Computed values

Calculations on a-In-Ga-Zn-O with an In:Ga:Zn atomic ratio of 3:1:2 with hybrid DFT (HSE06) (remark: a learned potential made the glass) yield a conduction band minimum (CBM) composition, In part of 31 %, a conduction band minimum (CBM) composition, Ga part of 6 %, a conduction band minimum (CBM) composition, Zn part of 13 % and a conduction band minimum (CBM) composition, O part of 51 %.
With PBEsol on HSE06 geometries, we obtain for B on Si's site next to Ga on Si's site in α-quartz SiO2 [P3221] (charge -1, spin 1/2, about C1 symmetry, nucleus: Ga with 4 O at 1.78 to 1.91 Å, part of the defect, 1.91 Å from the atom with the most spin) (remark: the isotropic part lacks core polarization) a gallium-69 contact hyperfine constant of -73.8 MHz and a b(⁶⁹Ga) (axial hf term, A∥ = a + 2b) of 1.80 MHz.
With DFT (PBEsol), we obtain for rutile TiO2 with 2 Al for Ti and 1 O vacancy in 8 formula units (lowest arrangement found, (001) film at +2% biaxial strain, space group Cm, the ideal rutile cell's axes a ≤ b, single domain at 0 K and fixed strain) (remark: the same calculation in r2SCAN+rVV10 missed its lab check; the cell is polar, so this may be a frozen ferroelectric's response; r2SCAN+rVV10 missed a lab check of how strain shifts anatase's soft mode; undoped rutile TiO2 comes out much too soft) an out-of-plane ΔP at 1 MV/cm (softer polarity) of 8.03 μC/cm² and a stored energy density at an out-of-plane field of 1 MV/cm in the softer direction of 4.04 J/cm³.
With r2SCAN+rVV10, we obtain for t-phase HfO2 (P42/nmc) with 12.5% Er (cation-site basis) and 3.12% compensating O vacancies (O-site basis) (stress-free, one quasi-random Hf28Er4O62 cell) (remark: not checked against measurements; the tetragonal cell is distorted, and is tetragonal only on average) a shortest axis of the pseudocubic unit cell of 5.099 Å, a pseudocubic lattice parameter bpc, with apc ≤ bpc ≤ cpc of 5.102 Å and a longest pseudocubic lattice constant of 5.121 Å.
With DFT (r2SCAN), we obtain for interstitial N (N_i) diffusion in columbium (Nb) [Im-3m, #229] (at the highest saddle for diffusion in three dimensions, N next to 4 Nb) a lower vibrational energy ħω of N perpendicular to the migration path (host atoms fixed) of 66 meV and an energy ħω of the higher of the two N modes transverse to the diffusion path (frozen lattice) of 66 meV.
Calculations on the gas-phase reaction Zr(iBu)(OMe)3 → Zr(OMe)3 + iBu with a collision-limit estimate on ωB97M(2)//PBE0-D3(BJ) (remark: not checked against measurements) yield a log10(k∞,max/s⁻¹) at 200 °C of -11.0, a log10(k∞,max/s⁻¹) at 300 °C of -5.5 and a log10(k∞,max/s⁻¹) at 400 °C of -1.6.
With detailed balance with unit sticking on RPBE//rev-vdW-DF2, we obtain for CH3CH(CH3)OH/C54-TiSi2(131) (Si/Ti-terminated, axis convention a < b < c) (remark: the same calculation in rev-vdW-DF2 missed its lab check on binding energies) a log10 of the desorption rate constant in s⁻¹ at 200 °C of 9.0, a log10 of the desorption rate constant in s⁻¹ at 300 °C of 10.2 and a log10 of the desorption rate constant in s⁻¹ at 400 °C of 11.0.
With scalar-relativistic MP2, we obtain for the isolated neutral V–Cu diatomic system (lowest electronic state found, relative to the separate atoms) (remark: not checked against measurements) a V(r = 0.6 Å) of 585.5 eV, a V(r = 0.7 Å) of 326.4 eV, a V(r = 0.8 Å) of 193.3 eV, a V(r = 0.9 Å) of 117.8 eV, a V(r = 1 Å) of 71.79 eV and a V(r = 1.4 Å) of 10.05 eV.
Calculations on an O atom (bonded to 1 In, 1 Ga and 1 Zn at 1.88 to 2.09 Å) in InGaZnO4 (amorphous, low density, 4.75 g/cm³) (defect-free, quenched sample 1) with DFT (r2SCAN) (remark: such values missed their lab check; a learned potential made the glass) yield an electric quadrupole coupling constant C_Q of the O-17 nucleus of 4.59 MHz and a quadrupolar asymmetry parameter ηQ of 0.31.
With r2SCAN+rVV10//rev-vdW-DF2, we obtain for CH3F(ads) on Ir(211) (remark: the same calculation in rev-vdW-DF2 missed its lab check on binding energies) a harmonic free energy of adsorption at 10 Pa and 200 °C of 0.54 eV, a harmonic free energy of adsorption at 10 Pa and 300 °C of 0.73 eV and a harmonic free energy of adsorption at 10 Pa and 400 °C of 0.93 eV.
With r2SCAN+rVV10, we obtain for the reaction ZrCp(NMe2)3 → C11H22N3Zr* + H* (by C-H scission; ZrCp(NMe2)3 = (cyclopentadienyl)tris(dimethylamido)zirconium) on bare W(110) (1.13 nm² cell) (remark: not checked against measurements) a ΔE_rxn (separated reactants → adsorbed products) of -4.64 eV.
With PBEsol on HSE06 geometries, we obtain for O on C's site next to interstitial O in 4H-SiC [P63mc] (4H polytype, charge +1, spin 1/2, on the hexagonal site of C, about Cs symmetry, nucleus: Si with 4 C at 1.86 to 1.89 Å, 2.97 Å from the atom with the most spin, mean of 2 alike) (remark: this charge is never the stable one; the isotropic part lacks core polarization) an isotropic hyperfine constant a(²⁹Si) of -26.7 MHz and an axial component b of the ²⁹Si hyperfine tensor (A∥ = a + 2b) of -1.15 MHz.
With rev-vdW-DF2, we obtain for Ag in place of one Si atom 2.5 Å below the Si-terminated tetragonal WSi2(112) surface (remark: this method missed its lab check on pure metals) a substitution energy of Ag for Si relative to bulk Ag and bulk Si of 2.75 eV and a segregation energy relative to the equivalent site 4.4 Å below the surface (negative if this site is favored) of -0.11 eV.
Calculations on the reaction MoO2I2* → MoO2I* + I* on Si-terminated tetragonal MoSi2(112) with harmonic transition-state theory on rev-vdW-DF2 (remark: this method missed its lab check on barriers; the barrier may be too low, as DFT didn't follow the whole path) yield a log10 γ at 300 °C, γ = reaction probability per gas-surface collision of 0.0.
Calculations on an O atom (neighbours Ga at 1.86 Å (which has 4 O), In at 2.09 Å (6 O), In at 2.15 Å (6 O); 3.41 Å from the defect) at an O vacancy (charge +2; the missing O was bonded to 3 In and 1 Ga; nearest metals In at 2.4 Å, In at 2.4 Å, In at 2.7 Å, Ga at 3.0 Å and Ga at 3.5 Å) in a-InGaO (In:Ga = 3:1) (1 eV broadening, energy scale calibrated to ZnO's measured peak) with LAK with a full core hole on r2SCAN geometries (remark: such values missed their lab check; a learned potential made the glass; includes a lasting rearrangement of the glass) yield an onset energy of the oxygen K-edge NEXAFS spectrum at the 0.25 Mb level of 531.84 eV, an intensity-weighted mean energy of the O K-edge absorption (528–548 eV) of 538.32 eV, an energy of the 1st of 2 peaks in the oxygen K-edge X-ray absorption spectrum of 534.4 eV and an energy position of oxygen K-edge XANES peak 2 of 2 of 537.7 eV.
With CCSD(T)//ωB97X-D3(BJ), we obtain for the gas-phase ion-pair formation e⁻ + CF3NF2 → CF3⁺ + NF2⁻ + e⁻ (parent molecule: pentafluoromethylamine) (remark: not checked against measurements) a thermochemical threshold Eth(0 K) of 10.69 eV.
Calculations on an isolated pair of neutral Na and Mo atoms (lowest electronic state found, head-on collision, by centre-of-mass energy) with scalar-relativistic PBE0 (remark: not checked against measurements) yield a distance of closest approach at 1000 eV of 0.4888 Å and a distance of closest approach at 3000 eV of 0.3198 Å.
With scalar-relativistic MP2, we obtain for the isolated neutral Cs–Ta diatomic system (lowest electronic state found, relative to the separate atoms) (remark: not checked against measurements) a V(r = 0.4 Å) of 8535.9 eV, a V(r = 0.8 Å) of 792.2 eV, a V(r = 0.9 Å) of 494.0 eV, a V(r = 1 Å) of 318.4 eV and a V(r = 1.1 Å) of 208.7 eV.
With RPBE//rev-vdW-DF2, we obtain for Mo4P3 [Pnma] (remark: not checked against measurements) a formation enthalpy (from solid Mo and black phosphorus) of -0.56 eV atom⁻¹.
With rev-vdW-DF2, we obtain for the reaction CCCHCO* → CHCC* + CO* on Co(0001) (remark: this method missed its lab check) an intrinsic activation energy of the surface step, from the adsorbed reactant of 0.53 eV.
Calculations on the reaction O-H* + Hf(NMe2)4 → O-Hf(NMe2)3* + HNMe2 (Hf(NMe2)4 = tetrakis(dimethylamido)hafnium) at a full inhibitor layer of methanesulfonic acid (bound by MeSO3H + OH* → CH3SO3* + H2O; 4.2 per nm²) on amorphous HfO2 surface with an OH density of 6.7 nm⁻² (1.19 nm² cell, gas at 10 Pa) with transition-state theory on rev-vdW-DF2//r2SCAN+rVV10 (remark: not checked against measurements; a surface atom is drawn up, over an unknown barrier; from a constrained structure, not a true saddle; one patch of a glass that a learned potential made; other bonds change too; the top may be a constrained point on the way into the layer; with estimated vibrations) yield a log10 of the net turnover frequency in s⁻¹ at 150 °C, neglecting competing reactions of -16.5, a log10 of the net turnover frequency in s⁻¹ at 250 °C, neglecting competing reactions of -14.9 and a log10 of the net turnover frequency in s⁻¹ at 350 °C, neglecting competing reactions of -13.7.
With optB88-vdW//rev-vdW-DF2, we obtain for the elementary step Al(CH3CH(CH2)CH3)(CH3)* → Al(CH3)* + CH3CH(CH2)CH3* over γ-TiAl(110) with Al termination (remark: the same calculation in rev-vdW-DF2 missed its lab check; no saddle, as the path falls straight to the products) a barrier along the proposed path, relative to the adsorbed reactant of 0.03 eV.
Calculations on Cl-precovered Mo(110) (8.9 Cl per nm²) with adsorbed Si2H6 (1.12 nm² cell) with RPBE//rev-vdW-DF2 (remark: a rough estimate, and no saddle) yield an E_barrier for adlayer penetration, from the gas phase of 1.73 eV.
With LAK on r2SCAN geometries, we obtain for SiC (polytype 3C, space group F-43m, dopant P, C-site dopant occupancy 6.25%, concentration 3.0×10²¹ cm⁻³) (periodic array of neutral dopants, at the undoped r2SCAN lattice, no spin-orbit coupling) (remark: not checked against measurements) a penetration of the Fermi level into the rigid conduction band of the undoped host filled with as many electrons of 0.940 eV and a Fermi-level density of states N(EF) for the same number of electrons in rigid host bands of 5.6e+21 per eV per cm³.